Crystal & Space group & Case & Functional & Remark & Result \\
\hline
Al$_2$PtMo & P4/mmm & -3% (001) biaxial strain, out-of-plane dimension fixed & DFT-HSE06 & - & density of states within about 0.2 eV of the Fermi level 0.370 states/eV per atom; mean Fermi velocity 3.681 10⁵ m/s; energy relative to the unstrained cell 43.61 meV/atom; mean in-plane stress, positive in tension -16.98 GPa \\
RuSrBa$_2$O$_6$ & I4/m & - & DFT-PBEsol & not the ground state & elastic constant C44 -113.5 GPa; largest spin moment on one atom 1.054 μB \\
TiTaNbRu3 & P3m1 & - & PET-MAD-S 1.6 (machine-learned potential) & - & elastic constant C44 72.78 GPa; Poisson's ratio (Hill average) 0.316; longitudinal speed of sound in a polycrystal 5.027 km/s; transverse speed of sound in a polycrystal 2.609 km/s; elastic Debye temperature 348.6 K \\
lithium orthoantimonate (Li$_3$SbO$_4$) & P$\bar{4}$3n & - & MACE-MPA-0 (machine-learned potential) & - & bulk modulus 50 GPa \\